Calculated properties

According to HSE06, CuSiP [#160] has a theoretical band-gap energy of 1.4 eV.
At the HSE06+D3 level, Na2CuAgH4 (sodium copper silver hydride) [#31] shows a theoretical band-gap energy of 1.5 eV.
According to HSE06, Cu2HfSe3 (copper hafnium selenide) [#12] has a theoretical band-gap energy of 1.4 eV.
According to r2SCAN, W7N (tungsten nitride) [#38] has a theoretical band-gap energy of 0.0 eV.
According to HSE06, BeP2 (beryllium phosphide) [#33] has a theoretical band-gap energy of 2.0 eV.
According to HSE06, NaLiYScSeS3 [#160] has a theoretical band-gap energy of 2.4 eV.
According to HSE06, Au6Sn7Si3P12 [#5] has a theoretical band-gap energy of 0.5 eV.
According to r2SCAN+rVV10, Nb2PdTe6 (niobium palladium telluride) [#162] has a theoretical band-gap energy of 0.0 eV.
At the HSE06 level, Li2Ra2(SO4)3 [P213] shows a theoretical band-gap energy of 7.3 eV.
According to r2SCAN, La2(SeO3)3 [#2] has a theoretical band-gap energy of 4.3 eV.
At the r2SCAN level, ScHf3Os4 intermetallic [#229] shows a theoretical band-gap energy of 0.0 eV.
According to r2SCAN+U, CaCu3O4 (calcium copper oxide) [#223] has a theoretical band-gap energy of 0.8 eV.
According to HSE06, Ca2OCl2 [#72] has a theoretical band-gap energy of 5.7 eV.
According to HSE06, LiGa3N3H [#156] has a theoretical band-gap energy of 3.4 eV.
According to r2SCAN, La3AlCrTe7 (lanthanum aluminum chromium telluride) [#173] has a theoretical band-gap energy of 0.0 eV.
At the r2SCAN+rVV10 level, K2NaCoF6 [Fm-3m] shows a theoretical band-gap energy of 2.5 eV.